Crystal & Case & Theory & Remark & Molecular adsorption energy (negative if bound) [eV] \\
\hline
amorphous Al2O3 with 7.2 OH per nm² & 1,3-diisopropylimidazol-2-ylidene adsorbed, 2.22 nm² cell & r²SCAN+rVV10 & not checked against measurements; one patch of a glass that a learned potential made; the slab has a lower form & -2.09 \\
bare TiN(100) & bis(cyclopentadienyl)dimethylhafnium adsorbed, 1.16 nm² cell & rev-vdW-DF2//r²SCAN+rVV10 & not checked against measurements & -0.80 \\
amorphous Ta$_{2}$O$_{5}$ with 4.7×10¹⁴ OH/cm² & tricarbonyl(trimethylenemethane)ruthenium adsorbed on a full inhibitor layer of acetylacetone (enol) (bound by Hacac + OH* → C5H7O2* + H2O; 3.1 per nm²), 1.27 nm² surface unit cell & r²SCAN+rVV10 & not checked against measurements; one patch of a glass that a learned potential made; the slab has a lower form & -0.72 \\
methyl-functionalized amorphous SiO$_{2}$ (model of SiOCH) with 2.8 Si-CH$_{3}$/nm² and 1.4 OH/nm² & (1-ethyl-1,4-cyclohexadiene)(ethylbenzene)ruthenium adsorbed on a full inhibitor layer of bis(dimethylamino)dimethylsilane (bound by SiMe2(NMe2)2 + H* → SiC4H12N* + C2H7N; 0.7 per nm²), 1.45 nm² surface unit cell & rev-vdW-DF2//r²SCAN+rVV10 & not checked against measurements; one patch of a glass that a learned potential made; the slab may have a lower form & -0.65 \\